{"formula": "a-InGaZnO4", "case": "O atom (bonded to 1 In and 2 Ga; 2.25 Å from the defect) at interstitial H (charge +1; as a hydroxyl; nearest metals Ga at 2.4 Å, Ga at 2.5 Å, Zn at 2.7 Å, Ga at 3.0 Å and Ga at 3.1 Å)", "xc": "DFT-r2SCAN", "remark": "not checked against measurements; a learned potential made the glass; without the cell's charged background, about 0.2 eV higher per unit of positive charge; with the core hole its sign may differ", "initial-state O 1s binding energy relative to the average for oxygen in the defect-free film [eV]": -0.20, "initial-state chemical shift of the O 1s XPS binding energy from the same atom's defect-free value [eV]": -0.08}